Task: estimate the r²SCAN+rVV10 result for the (10-10) surface plane of hexagonal GaAlGeSiAs$_2$ (P6$_3$mc, #186).
Answer: γ$_{surf}$ 1.09 J/m²

Task: estimate the DFT-r2SCAN result for rhombohedral HfGeBr$_3$Cl$_3$ (R3, #146).
Answer: shear modulus of elasticity 9 GPa and elastic modulus 21 GPa